Computed values

HSE06 gives Bi substituting for Sb in Y2Pt9Sb (space group P4/mmm) (1 in 4) a density of states within about 0.4 eV of the Fermi level of 0.370 states/eV per atom. HSE06 gives intermetallic YZrMo$_{4}$ (space group F-43m, cubic) a density of states within about 0.4 eV of the Fermi level of 0.728 states/eV per atom. LDA gives V$_\text{Sn}^{0}$ (next to 2 Ge and 2 Sn) in Si$_{2}$GeSn (space group Pmm2, orthorhombic) (supercell size: 32 atoms) a density of states within about 0.4 eV of the Fermi level of 0.189 states/eV per atom. PBEsol predicts that pentaniobium trisilicide (Nb$_{5}$Si$_{3}$) (space group Fmmm, orthorhombic) has a density of states within about 0.4 eV of the Fermi level of 0.418 states/eV per atom.